First-principles data

electron-induced heterolytic cleavage CH$_3$CHF → CH$_3$CF⁺ + H⁻ in the gas phase, parent molecule: 1-fluoroethyl radical by r2SCAN-D4//ωB97X-D3(BJ) (remark: not checked against measurements) -> thermochemical threshold energy at 0 K 11.91 eV
OH-terminated amorphous HfO$_2$ (6.7 OH nm⁻²), O atom (bonded to H and C, and to Hf of the surface) of intact adsorbed EtOH, coverage 0.84 per nm² by r2SCAN ΔSCF on r2SCAN+rVV10 geometries (remark: not checked against measurements; one small patch, and a learned potential made the glass) -> core-level O 1s binding-energy shift (relative to O bonded to H and C in gaseous EtOH) -0.71 eV, initial-state part of the O 1s shift (relative to O bonded to H and C in gaseous EtOH) 1.14 eV, final-state (screening) part of the O 1s shift (relative to O bonded to H and C in gaseous EtOH) -1.85 eV
pristine (100) surface of TiN, HfCl4 adsorbed on a full inhibitor layer of butanal (bound by butanal → C4H7O* + ½ H2; 5.6 per nm²), less one molecule per cell,, 1.78 nm² cell by rev-vdW-DF2//r2SCAN+rVV10 (remark: not checked against measurements; it binds more strongly between the inhibitors) -> molecular adsorption energy (negative if bound) -0.26 eV
the aqueous cleavage of the Si-O bond of Si(OH)F2-OSi(OH)3 (a cluster model of SiO2) by HF, 3 further explicit waters, etchant at 1 mol/L, associative path by PBE0-D3(BJ)/SMD//B3LYP-D4 (remark: this method missed its lab check) -> Gibbs energy of the reactant complex relative to the separated reactants (25 °C) 0.2 kJ/mol, Gibbs energy of the first transition state relative to the separated reactants (Si-F forms, 25 °C) 30.8 kJ/mol, Gibbs energy of the first intermediate relative to the separated reactants (adduct, 25 °C) 5.8 kJ/mol, Gibbs energy of the second transition state relative to the separated reactants (H transfer, 25 °C) 28.8 kJ/mol, Gibbs energy of the second intermediate relative to the separated reactants (adduct, 25 °C) 28.2 kJ/mol, Gibbs energy of the product complex relative to the separated reactants (25 °C) 16.5 kJ/mol